Calculated properties

Formula  System  Method  Remark  Result
Mg at the Σ11 (113)[1-10] symmetric tilt grain boundary in fcc Cu  one solute atom per 0.85 nm²  r2SCAN  not checked against measurements  E(solute at its most stable site on either fracture surface) − E(solute on a substitutional site in bulk Cu) -0.80 eV
In at the Ta-terminated Cu(111)/B1-TaN(111) coincidence interface  A = 0.72 nm² per solute, coincidence lattice of 13:9 surface meshes, azimuthal rotation 13.9°, TaN strained by -2.3% and -2.3%  r2SCAN  not checked against measurements; an idealized interface, with no sites tried inside the TaN; the partner has distorted; the conductor would break within itself first  surface segregation energy E_seg^surf relative to substitution in bulk Cu, solute on the Cu fracture surface (negative if bound) -1.24 eV